{"compound": "sodium metavanadate (NaVO3)", "space_group": "R-3c", "measured": "NaVO3 (C2/c): formation enthalpy = -1147.7 kJ/mol (298 K)", "method": "DFT-r2SCAN", "ΔEf [eV per atom]": -2.35}